Calculated properties

DFT-r2SCAN run on Cs2SiS3 (C2/m, No. 12) finished: mean electronic relative permittivity = 3.271, long-wavelength refractive index (mean over directions) = 1.808
DFT (LDA) run on SrHOI (P6_3mc, No. 186), under an applied pressure of 1.5 GPa finished: mean electronic relative permittivity = 3.625, long-wavelength refractive index (mean over directions) = 1.904, birefringence (extraordinary less ordinary index) = -0.015